DFT results

ordered Cd0.5Zn0.5Se0.5Te0.25S0.25 (P3m1, #156) / PET-MAD-S 1.6 (machine-learned potential) / E_form: -0.7 eV/atom